Calculated properties

Ir8As8Te3Se5 (R3, No. 146) by HSE06 → B (HSE06) 169 GPa, shear modulus (HSE06) 111 GPa, Young's modulus calculated with HSE06 273 GPa
MgO (P63/mmc) by HSE06 → B (HSE06) 166 GPa, shear modulus (HSE06) 123 GPa, Young's modulus calculated with HSE06 296 GPa [experimental value: MgO (Fm-3m): Young's modulus 305 GPa (polycrystal, fully dense); MgO (periclase, Fm-3m): bulk modulus 162.2 GPa (adiabatic, ultrasonic), shear modulus 130.3 GPa (298 K, isotropic average)]
AlCoGeO5 (P-1, No. 2) by HSE06 → B (HSE06) 247 GPa, shear modulus (HSE06) 142 GPa, Young's modulus calculated with HSE06 357 GPa
CrAl3O6 (R3, No. 146) by HSE06 → B (HSE06) 253 GPa, shear modulus (HSE06) 153 GPa, Young's modulus calculated with HSE06 382 GPa
AlBeZnPN4 (I-4, No. 82) by HSE06 → B (HSE06) 216 GPa, shear modulus (HSE06) 140 GPa, Young's modulus calculated with HSE06 345 GPa
Al3VN4 (P63/mmc) by HSE06 → B (HSE06) 302 GPa, shear modulus (HSE06) 260 GPa, Young's modulus calculated with HSE06 607 GPa
Mg3N6Te2 (C2/m, No. 12) by HSE06 → B (HSE06) 141 GPa, shear modulus (HSE06) 104 GPa, Young's modulus calculated with HSE06 250 GPa
Al2WO6 (P42/mnm) by HSE06 → B (HSE06) 241 GPa, shear modulus (HSE06) 146 GPa, Young's modulus calculated with HSE06 364 GPa
Sn5Al3Ir8Ta8Li3 (R3m, No. 160) by HSE06 → B (HSE06) 200 GPa, shear modulus (HSE06) 98 GPa, Young's modulus calculated with HSE06 254 GPa
Al3Ga5PdO14 (P1, No. 1) by HSE06 → B (HSE06) 231 GPa, shear modulus (HSE06) 113 GPa, Young's modulus calculated with HSE06 292 GPa
Y7LaN8 (Fm-3m, No. 225) by HSE06 → B (HSE06) 166 GPa, shear modulus (HSE06) 120 GPa, Young's modulus calculated with HSE06 289 GPa
CaMgAl2Si2N6 (Pc) by HSE06 → B (HSE06) 188 GPa, shear modulus (HSE06) 109 GPa, Young's modulus calculated with HSE06 274 GPa
rhodium phosphate (RhPO4) (Cmcm, No. 63) by HSE06 → B (HSE06) 148 GPa, shear modulus (HSE06) 89 GPa, Young's modulus calculated with HSE06 222 GPa
cubic boron arsenide (F-43m, No. 216) by HSE06 → B (HSE06) 146 GPa, shear modulus (HSE06) 139 GPa, Young's modulus calculated with HSE06 317 GPa [experimental value: bulk modulus 148 GPa (cubic), shear modulus 128 GPa (cubic), Young's modulus 388 GPa (cubic, single crystal)]
LiAl2TaW2N6 (Cmcm) by HSE06 → B (HSE06) 311 GPa, shear modulus (HSE06) 238 GPa, Young's modulus calculated with HSE06 570 GPa
dysprosia (Dy2O3) (Pbcn, No. 60) by HSE06 → B (HSE06) 162 GPa, shear modulus (HSE06) 75 GPa, Young's modulus calculated with HSE06 194 GPa [experimental value: Dy2O3 (Ia-3): shear modulus 65 GPa (ceramic, 298 K, extrapolated to zero porosity), Young's modulus 170 GPa (nonporous); Dy2O3 (Mn2O3 type, Ia-3): bulk modulus 149.51 GPa (polycrystal, 298 K, isothermal, resonance)]
Zn2Be3Si5N10 (I-4) by HSE06 → B (HSE06) 229 GPa, shear modulus (HSE06) 156 GPa, Young's modulus calculated with HSE06 381 GPa
VAl3O6 (P-1, No. 2) by HSE06 → B (HSE06) 250 GPa, shear modulus (HSE06) 137 GPa, Young's modulus calculated with HSE06 347 GPa
AlGaN2 (Pna2_1, No. 33) by HSE06 → B (HSE06) 206 GPa, shear modulus (HSE06) 123 GPa, Young's modulus calculated with HSE06 308 GPa
MgWN2 (P63/mmc) by HSE06 → B (HSE06) 288 GPa, shear modulus (HSE06) 220 GPa, Young's modulus calculated with HSE06 527 GPa